DFT results

compound, symmetry, case, theory, remark, result
molybdenum(IV) oxide (MoO2), "Fm-3m, No. 225", "(111) facet, t_film = 8.5 Å", PBEsol+DMFT, -, largest lasting moment of a d shell in the paramagnet 1.856 μB; largest instantaneous moment of a d shell 2.185 μB
ordered Zr0.25Ti0.75O2, "Cm, No. 8", -, SevenNet-l3i5 (machine-learned potential), -, energy of mixing from TiO2 and ZrO2 in the C2/m structure 14.66 meV/atom
VCo2Pt, "R-3m, No. 166", -, vdW-DF2, -, density of states within about 0.4 eV of the Fermi level 0.828 states/eV per atom; spin polarisation near the Fermi level -17.28 %; largest spin moment on one atom 0.642 μB
PbCd3SeTe3, Pmm2, "neutral Se-on-Te antisite (next to 3 Cd and 1 Pb), 32-atom cell, from the pure elements", rev-vdW-DF2, doubtful: it includes the strain energy of another functional's geometry, formation energy -0.43 eV
InAlPSb, "Pmc2_1, No. 26", "neutral Al vacancy, relative to the pure elements, supercell of 32 atoms", AM05, doubtful: it includes the strain energy of another functional's geometry, formation energy 2.64 eV
monteponite (cadmium monoxide), -, "neutral Cd vacancy, simulation box of 32 atoms", DFT-PBEsol, -, density of states within about 0.4 eV of the Fermi level 0.505 states/eV per atom
TaPt, "P4/nmm, No. 129", "neutral antisite Pt on the Ta sublattice, in the platinum-rich limit, using a cell of 32 atoms", DFT-HSE06, doubtful: it includes the strain energy of another functional's geometry, formation energy 0.22 eV
Ti2VGe6, "C222, No. 21", -, DFT-HSE06, -, calculated band gap 0.00 eV